Simulation summary

Within HSE, MgCdSe2 in Cm is found to have a high-frequency relative permittivity of 5.00, an index of refraction (n) of 2.24, a birefringence of 0.026, a reflectivity below the band gap of 0.146 and an electronic polarizability volume of 14.9 Å³ per formula unit.